First-principles data

At the r2SCAN level, K2Se2O7 (001) (C2) shows a surface energy of 0.1 J/m². At the r2SCAN+rVV10 level, Zn2TiTe4 (Cm) shows a density of 5.91 g/cm³, an energy above competing phases of 37 meV/atom, a cohesive energy of 3.24 eV/atom and a states at Fermi level of 0.17 per eV per atom. At the r2SCAN+rVV10 level, PdZrF8 (P2_1/c) shows a formation energy of -2.7 eV per atom. According to r2SCAN, NaSr2AsI2 (P-3m1) has a density of 4.12 g/cm³ and a cohesive energy of 3.31 eV/atom.